the aqueous conversion of [GeF(OH)3(H2O)] (trigonal bipyramidal, singlet) to [GeF(OH)3] (tetrahedral, singlet) (equation balanced using liquid H2O) was studied in r²SCAN-D4/SMD//B3LYP-D4 with no outer waters (remark: not checked against measurements), where its standard Gibbs free energy change at 25 °C equals -3.1 kJ mol⁻¹.